r2SCAN+rVV10 predicts that CsGaS3 in P21/c has a shear modulus of 8 GPa and an elastic modulus of 22 GPa.
r2SCAN+D4 gives 1T-rhodium ditelluride a shear modulus of 21 GPa and an elastic modulus of 57 GPa.
DFT (r2SCAN) gives rhombohedral BaCaO2 in R-3m a shear modulus of 49 GPa and an elastic modulus of 125 GPa.
DFT (r2SCAN) predicts that Ca3Y2Si3O12 in Pnma has a shear modulus of 54 GPa and an elastic modulus of 133 GPa.
r2SCAN+rVV10 gives trigonal MnGe2I6 in P-31m a shear modulus of 11 GPa and an elastic modulus of 26 GPa.
DFT (r2SCAN) gives monoclinic TaMoC in C2/m a shear modulus of 151 GPa and an elastic modulus of 383 GPa.
DFT (r2SCAN) predicts that orthorhombic MoRu6Al5 in Immm has a shear modulus of 123 GPa and an elastic modulus of 314 GPa.
DFT (r2SCAN) gives tetragonal Sr4As2O in I4/mmm a shear modulus of 36 GPa and an elastic modulus of 87 GPa.
r2SCAN+rVV10 gives NdScSb in I4/mmm a shear modulus of 38 GPa and an elastic modulus of 96 GPa.
DFT (r2SCAN) predicts that tetragonal FeIn31O32 in I4mm has a shear modulus of 27 GPa and an elastic modulus of 75 GPa.
DFT (r2SCAN) predicts that hexagonal InTi4N3 in P63/mmc has a shear modulus of 143 GPa and an elastic modulus of 348 GPa.
r2SCAN+rVV10 predicts that monoclinic NiIn15Se16S8 in Cm has a shear modulus of 8 GPa and an elastic modulus of 21 GPa.
DFT (PBEsol) gives kotulskite (PdTe) in P63/mmc a shear modulus of 24 GPa and an elastic modulus of 67 GPa.
DFT (r2SCAN) gives tetragonal Er5NiS4 in I4/m a shear modulus of 52 GPa and an elastic modulus of 131 GPa.
DFT (r2SCAN) gives tetragonal HfSiS in P4/nmm a shear modulus of 98 GPa and an elastic modulus of 239 GPa.
DFT (r2SCAN) predicts that Tl3TaTe4 in I-43m has a shear modulus of 7 GPa and an elastic modulus of 18 GPa.
DFT (r2SCAN) gives CdZnGe2P4 in I-4 a shear modulus of 46 GPa and an elastic modulus of 115 GPa.
r2SCAN+rVV10 gives rhombohedral Ca2Pt3O8 in R-3m a shear modulus of 45 GPa and an elastic modulus of 122 GPa.
DFT (r2SCAN) gives Nb3SnC in Cmcm a shear modulus of 66 GPa and an elastic modulus of 175 GPa.
DFT (r2SCAN) predicts that rhombohedral Zr6ON in R-3 has a shear modulus of 67 GPa and an elastic modulus of 173 GPa.
DFT (r2SCAN) predicts that tetragonal NbPd6In in P4/mmm has a shear modulus of 80 GPa and an elastic modulus of 209 GPa.
DFT (r2SCAN) predicts that monoclinic Pt5B2 in C2/c has a shear modulus of 34 GPa and an elastic modulus of 98 GPa.
DFT (r2SCAN) gives V3Zn2N in P4132 a shear modulus of 136 GPa and an elastic modulus of 336 GPa.
DFT (r2SCAN) gives tetragonal Ni7ZnP2 in I4/mmm a shear modulus of 83 GPa and an elastic modulus of 218 GPa.